DFT results

At the DFT-LDA level, orthorhombic Li3PS2O2 (space group No. 42) (remark: doubtful: it relaxed to a cell whose proportions differ from the given one's by over 8%) shows a m_h* (harmonic average over directions) of 1.020 m0 and a highest Gamma-point phonon wavenumber of the calculated cell of 992.6 cm^-1.
At the r2SCAN meta-GGA level, BaScCuTe2Se (space group Cmc21) shows a m_h* (harmonic average over directions) of 0.353 m0 and a ΔH_mix relative to BaScCuTe3 (Cmcm) and BaScCuSe3 (Cmcm) of 17.94 meV/atom.
According to r2SCAN meta-GGA, tetragonal intermetallic Zr2Pt2AlBi (space group No. 122) has a m_h* (harmonic average over directions) of 0.651 m0.
At the r2SCAN meta-GGA level, rhombohedral barium lead niobium oxide BaPb2Nb2O8 (space group No. 160) shows a m_h* (harmonic average over directions) of 1.191 m0.
At the DFT (PBEsol) level, tetragonal cesium rhenium oxide Cs3ReO4 (space group No. 121) shows a m_h* (harmonic average over directions) of 2.628 m0, a Hill shear modulus of 10.99 GPa, a Young's modulus (Voigt–Reuss–Hill average) of 29.22 GPa, an elastic stiffness constant C11 of 63.42 GPa and an elastic stiffness constant C12 of 25.77 GPa.
At the rev-vdW-DF2 level, a 2D sheet of monoclinic WMo2SSe5 (space group No. 8) (2 layers) shows a m_h* (harmonic average over directions) of 1.428 m0.
According to r2SCAN meta-GGA, monoclinic Mg2Cd8S6Te3Se (space group No. 6) has a m_h* (harmonic average over directions) of 0.416 m0 and a ΔH_mix relative to MgCd4S3Se2 (R3m) and MgCd4S3Te2 (R3m) of 5.688 meV/atom.
According to GLLB-SC, monoclinic Pb2Sn6Se5S3 (space group No. 8) has a m_h* (harmonic average over directions) of 0.209 m0.
According to DFT (PBEsol), monoclinic Rb4AuBr2Cl (space group No. 10) (remark: doubtful) has a m_h* (harmonic average over directions) of 2.010 m0.
At the SCAN level, SrSnTeO6 (space group P312) shows a m_h* (harmonic average over directions) of 4.248 m0.
According to r2SCAN+D3(BJ), monoclinic YbLu3O4Cl4 (space group No. 6) has a m_h* (harmonic average over directions) of 1.880 m0 and a ΔH_mix relative to YbOCl (R-3m) and LuOCl (R-3m) of -0.129 meV/atom.
At the TASK level, InAl4P2As3 (space group Imm2) shows a m_h* (harmonic average over directions) of 0.358 m0.
At the mBEEF level, orthorhombic Cd2HgSe2Te (space group No. 44) shows a m_h* (harmonic average over directions) of 0.106 m0.
At the HSE06 hybrid DFT level, Cd3ZnSTe3 (space group Amm2) shows a m_h* (harmonic average over directions) of 0.235 m0.
According to HSE06 hybrid DFT, monoclinic SrSbO3 (space group No. 12) has a m_h* (harmonic average over directions) of 0.785 m0.
At the r2SCAN meta-GGA level, monoclinic potassium gallium selenide KGaSe2 (space group No. 15) shows a m_h* (harmonic average over directions) of 1.175 m0.
According to r2SCAN meta-GGA, triclinic SrAs2Se3S (space group No. 1) has a m_h* (harmonic average over directions) of 1.406 m0, a Hill shear modulus of 8.74 GPa, a Young's modulus (Voigt–Reuss–Hill average) of 22.98 GPa, a ΔH_mix relative to SrAs2S4 (P1) and SrAs2Se4 (P1) of -10.75 meV/atom, a Poisson's ratio from the Hill-averaged bulk and shear moduli of 0.315 and an aggregate compressional wave velocity V_P of 2.793 km/s.
At the HSE06 hybrid DFT level, a sheet of CoCl3 (space group C2/m) (2 layers) (remark: doubtful) shows a m_h* (harmonic average over directions) of 1.681 m0.
At the r2SCAN+rVV10 level, a 2D sheet of tetragonal FeWO4Cl (space group No. 129) (2 layers) (remark: not the ground state; doubtful) shows a m_h* (harmonic average over directions) of 2.990 m0.
According to HLE16, hexagonal potassium copper telluride KCuTe (space group No. 187) (remark: doubtful) has a m_h* (harmonic average over directions) of 0.398 m0.
According to HLE16, monoclinic lutetium bismuth oxide LuBiO4 (space group No. 13) (remark: doubtful) has a m_h* (harmonic average over directions) of 2.257 m0.
At the r2SCAN meta-GGA level, rhombohedral CdZn4SeTe4 (space group No. 160) shows a m_h* (harmonic average over directions) of 0.307 m0.
At the rev-vdW-DF2 level, a 2D sheet of orthorhombic zirconium tin sulfide ZrSnS4 (space group No. 31) (2 layers) (remark: doubtful: the gap is so narrow that the bands may be inverted) shows a m_h* (harmonic average over directions) of 0.339 m0.
According to TASK, rhombohedral AlMgZnSbO6 (space group No. 146) has a m_h* (harmonic average over directions) of 1.832 m0.
According to r2SCAN meta-GGA, monoclinic Ac4Cu3AgO4SeS3 (space group No. 8) has a m_h* (harmonic average over directions) of 0.795 m0 and a ΔH_mix relative to Ac4Cu4O4SeS3 (I4mm) and Ac4Ag4O4SeS3 (I4mm) of 11.65 meV/atom.
At the DFT-LDA level, orthorhombic gallium aluminum sulfide GaAlS3 (space group No. 62) shows a m_h* (harmonic average over directions) of 2.905 m0.
At the r2SCAN meta-GGA level, monoclinic BaSr3N2FBr (space group No. 10) (remark: doubtful) shows a m_h* (harmonic average over directions) of 4.454 m0.
At the r2SCAN meta-GGA level, orthorhombic barium mercury arsenide Ba2HgAs2 (space group No. 36) shows a m_h* (harmonic average over directions) of 0.246 m0.
According to r2SCAN+D3(BJ), Ag2HgGeS3Te (space group Cm) (remark: doubtful: the gap is so narrow that the bands may be inverted) has a m_h* (harmonic average over directions) of 0.689 m0.
At the DFT (PBEsol) level, orthorhombic zirconium platinum nickel germanide Zr3Pt2NiGe3 (space group No. 44) shows a m_h* (harmonic average over directions) of 0.519 m0, a Hill shear modulus of 69.97 GPa, a Young's modulus (Voigt–Reuss–Hill average) of 182.5 GPa, a highest Gamma-point phonon wavenumber of the calculated cell of 254.6 cm^-1, a Poisson's ratio from the Hill-averaged bulk and shear moduli of 0.304 and an aggregate compressional wave velocity V_P of 5.123 km/s.
At the r2SCAN meta-GGA level, tetragonal Cs3RbTe2Cl8Br4 (space group No. 115) shows a m_h* (harmonic average over directions) of 1.449 m0 and a ΔH_mix relative to Cs2TeCl4Br2 (I4/mmm) and Rb2TeCl4Br2 (I4/mmm) of 0.831 meV/atom.
At the DFT (PBEsol) level, monoclinic yttrium bismuth copper oxide YBi2Cu3O6 (space group No. 12) (remark: doubtful) shows a m_h* (harmonic average over directions) of 1.740 m0.